First-principles data

Y6Pd5Au [Immm] was studied in r2SCAN, where its occupation n_4d per Y atom equals 2.0, its occupied Y 4d band centre relative to EF equals -2.43 eV, its occupation n_4d per Pd atom equals 9.3, its occupied Pd 4d band centre relative to EF equals -3.39 eV, its occupation n_5d per Au atom equals 9.5 and its occupied Au 5d band centre relative to EF equals -5.33 eV.